* gaseous FeH(CO)3, name: tricarbonylhydridoiron: B2GP-PLYP-D3(BJ)//ωB97X-D3(BJ) (remark: not checked against measurements; this method's vertical and adiabatic electronic energies are in an impossible order, so at least one is poor) VEA 1.26 eV